DFT results

SCAN run on TaIrO4 [Pmmm, orthorhombic] (remark: doubtful: the average over energy may be far from the value at the Fermi level itself, and can even change the other way) finished: density of states within about 0.4 eV of the Fermi level = 0.344 states/eV per atom
revPBE run on W8CoNiSi2 [P422, tetragonal] finished: density of states within about 0.4 eV of the Fermi level = 0.549 states/eV per atom
PBEsol run on Zr3C2N [P-31m, trigonal] finished: density of states within about 0.4 eV of the Fermi level = 0.324 states/eV per atom, energy relative to the P6322 order = 5.254 meV/atom
PBE+D3(BJ) run on NbW3Se8 [Imm2, orthorhombic], -4.5% strain along [001], no Poisson relaxation (remark: doubtful) finished: density of states within about 0.4 eV of the Fermi level = 0.292 states/eV per atom
r²SCAN run on MoVW2Se8 [P2/m, monoclinic] finished: density of states within about 0.4 eV of the Fermi level = 0.441 states/eV per atom
r²SCAN run on Ga3N2P [P3m1, trigonal] finished: density of states within about 0.4 eV of the Fermi level = 0.042 states/eV per atom
LAK run on Ti2CN [R-3m, rhombohedral] finished: density of states within about 0.4 eV of the Fermi level = 0.302 states/eV per atom
r²SCAN run on ordered Zr0.25Ti0.75Si [Cc, monoclinic], (001) plane strained biaxially by +1.5% finished: density of states within about 0.4 eV of the Fermi level = 0.380 states/eV per atom, energy relative to the unstrained cell = 6.289 meV/atom, mean in-plane stress, positive in tension = 4.506 GPa
r²SCAN run on MoRuPt4Si6 [Pm, monoclinic], +3.38% shear, axes [010] and [001] finished: density of states within about 0.4 eV of the Fermi level = 0.270 states/eV per atom
vdW-DF run on MoW2N3 [P-62c, hexagonal], (11-20) plane strained biaxially by -1% finished: density of states within about 0.4 eV of the Fermi level = 0.540 states/eV per atom
rVV10 run on AlB2Sb3 [P3m1, trigonal] finished: density of states within about 0.4 eV of the Fermi level = 0.357 states/eV per atom
PBEsol run on Ti8CN3 [P2/m, monoclinic], under an applied pressure of 6 GPa finished: density of states within about 0.4 eV of the Fermi level = 0.524 states/eV per atom
r²SCAN run on Co2Al5 [P63/mmc] finished: density of states within about 0.4 eV of the Fermi level = 0.256 states/eV per atom
LDA run on Ga2NP [Cm], +2% uniaxial strain along [100] finished: density of states within about 0.4 eV of the Fermi level = 0.025 states/eV per atom
revPBE run on V3CrO8 [Cmmm, orthorhombic], (001) plane strained biaxially by +0.5% finished: density of states within about 0.4 eV of the Fermi level = 0.408 states/eV per atom, spin polarisation near the Fermi level = 84.17 %, largest spin moment on one atom = 2.424 μB
LDA run on VO [I-4m2] finished: density of states within about 0.4 eV of the Fermi level = 0.852 states/eV per atom